First-principles data

crystal; case; theory; remark; Arrhenius activation energy of molecular desorption at 250 °C [eV]; log10 of the rate coefficient for molecular desorption in s⁻¹ at 150 °C; log10 of the rate coefficient for molecular desorption in s⁻¹ at 250 °C; log10 of the rate coefficient for molecular desorption in s⁻¹ at 350 °C
amorphous SiO2 surface bearing 4.1 OH groups per nm²; "tetrakis(dimethylamido)hafnium adsorbed on a full inhibitor layer of trimethoxy(propyl)silane (bound by Si(nPr)(OMe)3 + H* → SiC5H13O2* + CH4O; 2.8 per nm²), less one molecule per cell,, simulation cell cross-section 1.45 nm²"; transition-state theory on ωB97M-V//r²SCAN+rVV10; "not checked against measurements; one patch of a glass that a learned potential made; the slab has a lower form; with estimated vibrations"; 0.86; 8.8; 10.8; 12.1